Simulation summary

According to RPBE on r2SCAN+rVV10 geometries, a shorted capacitor of wurtzite Al0.67Sc0.33N (0001) between Zr(0001) electrodes (8 cation planes thick, ordered alloy with zigzag chains of the rarer cation, hcp Zr strained to fit the film, single domain) (remark: the same calculation in HSE06 missed its lab check; an interface reacted; a band edge may be pinned at the Fermi level) has a conduction-band offset from the electrode Fermi level (P away from the interface) of 0.24 eV, an electron barrier height for polarization directed toward the interface of 0.29 eV, a hole SBH at the interface on the tail side of the polarization vector of 2.65 eV and a p-type Schottky barrier with polarisation pointing towards the interface of 2.60 eV. According to ωB97M-V//r2SCAN+rVV10, the reaction Ga(CH3)3(g) + H* → Ga(CH3)2* + CH4(g) (exchange with a surface group; the molecule's C atom bonds to the surface group's H atom, and the rest of the molecule stays on the surface) at a surface P atom on H-covered GaP(001)-2×2 (one H on each dimer, 1.18 nm² cell) (remark: not checked against measurements) has an adsorption energy before reaction (negative if bound) of -0.90 eV, an E_rxn (separated products vs. separated reactants) of -0.71 eV, a ΔE_rxn from the separated reactants to the adsorbed products, prior to desorption of -0.92 eV and an energy of desorption of the gaseous product of 0.21 eV.